The (111) surface of L12 TaRh3 [Pm-3m] (13.3 Å film) was studied in HISS (remark: doubtful: it includes the strain energy of another functional's geometry), where its surface energy equals 2.9 J/m². Within vdW-DF2, a neutral Al vacancy (5-fold site) in SrAgAl6 [P4/mmm] (32-atom cell) is found to have a density of states within about 0.4 eV of the Fermi level of 0.288 states/eV per atom. A neutral Fe vacancy in Fe2Al3 [I4/mmm] (25-atom cell) was studied in SCAN+rVV10, where its density of states within about 0.4 eV of the Fermi level equals 0.423 states/eV per atom, its spin polarisation near the Fermi level equals -40.15 %, its net spin moment of the cell equals 5.564 μB and its largest spin moment on one atom equals 1.483 μB. Zr11TiPdIn3 [P4mm] was studied in r²SCAN+SOC, where its density of states within about 0.4 eV of the Fermi level equals 1.010 states/eV per atom.